At the DFT (LDA) level, Th3SeS2 [P-3m1] shows an E_form of -1.9 eV atom⁻¹. According to DFT-r2SCAN, CuSc2O4 [P21/c] has an E_form of -2.9 eV atom⁻¹. At the DFT-r2SCAN level, orthorhombic Sr2ZnSiS5 [Pbca] shows an E_form of -1.6 eV atom⁻¹. At the r2SCAN+rVV10 level, orthorhombic HfZnP [Pnma] shows an E_form of -0.6 eV atom⁻¹. According to DFT-r2SCAN, tetragonal Nb8C [P4/mmm] has an E_form of -0.1 eV atom⁻¹. According to r2SCAN+rVV10, monoclinic Ru3Se5F2 [P21] has an E_form of -0.9 eV atom⁻¹. According to DFT-r2SCAN, Mn4NiIr2Ga [I-4m2] has an E_form of -0.4 eV atom⁻¹. At the DFT-r2SCAN level, trigonal AlF [P321] shows an E_form of -2.5 eV atom⁻¹.